Calculated properties

formula; space group; theory; remark; result
FeSrN2; No. 2; r²SCAN; -; "elastic stiffness constant C24 6.4 GPa; elastic stiffness constant C25 -9.8 GPa; elastic stiffness constant C26 4.0 GPa; elastic stiffness constant C34 11.9 GPa; elastic stiffness constant C35 3.0 GPa; elastic stiffness constant C36 -7.4 GPa"
Ti4C3Sb; No. 194; r²SCAN; -; "elastic stiffness constant C11 351 GPa; elastic stiffness constant C12 124 GPa; elastic stiffness constant C13 99.1 GPa; elastic stiffness constant C33 342 GPa; elastic stiffness constant C44 120 GPa"
Fe(C3H6O)2(SCN)2; No. 2; r2SCAN+rVV10; -; "elastic stiffness constant C11 51.1 GPa; elastic stiffness constant C12 5.5 GPa; elastic stiffness constant C13 8.2 GPa; elastic stiffness constant C22 20.5 GPa; elastic stiffness constant C23 9.1 GPa; elastic stiffness constant C33 20.3 GPa"
PdScSi; No. 62; r²SCAN; -; "elastic stiffness constant C11 215 GPa; elastic stiffness constant C12 73.1 GPa; elastic stiffness constant C13 86.3 GPa; elastic stiffness constant C22 175 GPa; elastic stiffness constant C23 154 GPa; elastic stiffness constant C33 224 GPa"
VNb4S8; No. 194; r²SCAN; -; "elastic stiffness constant C11 207 GPa; elastic stiffness constant C12 55.3 GPa; elastic stiffness constant C13 35.2 GPa; elastic stiffness constant C33 137 GPa; elastic stiffness constant C44 55.6 GPa"
SnIn3S6; No. 11; r2SCAN+rVV10; elastically unstable; "elastic stiffness constant C44 33.1 GPa; elastic stiffness constant C55 23.7 GPa; elastic stiffness constant C66 -3.7 GPa; elastic stiffness constant C15 1.7 GPa; elastic stiffness constant C25 -5.9 GPa; elastic stiffness constant C35 12.7 GPa"
Yb2O2CN2; No. 164; r²SCAN; -; "elastic stiffness constant C11 199 GPa; elastic stiffness constant C12 94.6 GPa; elastic stiffness constant C13 92.9 GPa; elastic stiffness constant C33 262 GPa; elastic stiffness constant C44 4.1 GPa; elastic stiffness constant C14 -4.2 GPa"
Sc6Au5In; Immm; r²SCAN; -; "elastic stiffness constant C44 36.8 GPa; elastic stiffness constant C55 25.1 GPa; elastic stiffness constant C66 58.3 GPa"